crystal, method, G_Hill [GPa], Hill Young's modulus E_H [GPa], elastic tensor component C11 [GPa], elastic tensor component C12 [GPa], elastic tensor component C44 [GPa]
cubic BSb, r2SCAN, 90.95, 211.6, 198.1, 58.10, 108.4